Simulation summary

Within HSE06 ΔSCF, a Hf atom (bonded to 6 O at 1.93 to 2.23 Å and 1 H at 2.10 Å; bonded to the added H; 1.3 Å into the monoclinic HfO2 from the interface) at interstitial H (charge -1; 0.5 Å into the amorphous SiO2 from the interface) in a stack of monoclinic HfO2(001) on amorphous SiO2 (remark: atoms' shifts narrowly missed their lab check; one small model of the interface; the frozen core made Hf's shifts 21% too large in test molecules) is found to have a Hf 4f core-level shift relative to the same atom in the defect-free structure of -1.03 eV. Within r²SCAN ΔSCF, the indium-sulfur pair (InHf–SO) in m-hafnium oxide (charge -1, on the O site with 3 Hf at 2.04 to 2.14 Å, atom: Hf with 6 O at 2.04 to 2.27 Å and 1 S at 2.53 Å, 2.5 Å from the defect) (remark: such values missed their lab check, which had only other elements; the frozen core may make Hf's shifts 10 to 20% too large) is found to have a Hf 4f core-level shift relative to the perfect crystal of -0.34 eV, an initial-state Hf 4f binding-energy shift with respect to the pristine crystal of -0.19 eV and a ΔEB(Hf 4f) due to final-state effects (vs. the pristine host) of -0.15 eV.